Q: What does r²SCAN give for Ge3Mn13Na2 [No. 139] (remark: the magnetic order is undecided)?
A: The total magnetic moment per atom is 0.66 Bohr magnetons per atom.

Task: estimate the HSE06 result for Gd2Zr2O7 [Fd-3m].
Answer: mean atomic volume 13.4 Å³ per atom

Task: estimate the r²SCAN result for Sc3Si4W2 [No. 62].
Answer: shear elastic modulus 102 GPa and E-modulus 251 GPa

Q: What does r²SCAN give for Au2O6Zn3 [No. 66]?
A: The calculated bandgap energy is 1.26 eV.